r²SCAN+rVV10 gives C10H22O4 in P21/c a distance to the next valence band of 0.00 eV.
r2SCAN gives LaNb2Ir2 in I4/mmm, No. 139 a shear modulus of 53.4 GPa, a Young's modulus of 144 GPa, a Poisson ratio of 0.34, a density of 11.1 g/cm³, a hydrostatic bulk modulus of 152 GPa and a universal anisotropy index of 0.16.